{"compound": "Sr4SeSI4", "space_group": "C2/m", "method": "PBEsol+D3", "remark": "doubtful: it includes the strain energy of another functional's geometry", "E_form [eV per atom]": -2.07}
{"compound": "LaCu2GaGe", "space_group": "I4mm", "system": "Zn substituting for Ga, 1 in 5", "method": "DFT (r2SCAN)", "a-axis lattice constant [angstrom]": 4.250, "lattice constant c [angstrom]": 10.07, "average of the 5 shortest interatomic distances from the doping site [angstrom]": 2.483, "volume change per atom [%]": -0.070}
{"compound": "Au2Cu (10-10) surface", "space_group": "P-62m", "system": "19.5 Å thick film", "method": "r2SCAN+D3(BJ)", "surface energy σ [J m-2]": 1.55}
{"compound": "KAuCl2", "space_group": "C2/m", "system": "(100) surface, 12.2 Å film", "method": "DFT (PBEsol)", "avg. NN distance r_NN [angstrom]": 2.461, "shortest interatomic contact [angstrom]": 2.249}